DFT-HSE06 run on Cu3Mg5CoO9 (P-1) finished: formation energy = -1.92 eV/atom
DFT-r2SCAN run on hexagonal Sr3SbBO3 (P63/mmc) finished: volume = 21.1 Å³/atom
DFT-r2SCAN run on orthorhombic W5TaSi2 (Pmma) finished: bulk modulus = 273 GPa
DFT-r2SCAN run on triclinic WYO4 (P-1) finished: shear modulus = 57 GPa, Young's modulus = 143 GPa
DFT-r2SCAN run on monoclinic Al2Mg2LiPTe4 (P21/c) finished: theoretical band gap = 2.62 eV
r²SCAN+rVV10 run on tetragonal BeAuNi (P4mm) finished: formation energy = -0.19 eV/atom
r²SCAN+rVV10 run on tetragonal GaKGe4Se10 (I-4) finished: volume = 35.0 Å³/atom
r²SCAN+rVV10 run on tetragonal ZnNa2SiSe4 (I-42m) finished: bulk modulus = 34 GPa
r²SCAN+rVV10 run on orthorhombic IrSc3O7 (C2221) finished: largest atomic moment = 0.83 μB, magnetisation = 0.00 T, lead of parallel spins over the best other order = -25 meV per magnetic atom
DFT-r2SCAN run on trigonal LuLiTe2(0001) surface (P-3m1) finished: ionization energy = 3.62 eV
DFT-r2SCAN run on B8 barium monoxide(10-12) surface finished: surface energy = 0.65 J/m2
DFT-r2SCAN run on orthorhombic PtPd2As (Pnma) finished: net magnetic moment = 0.00 μB/atom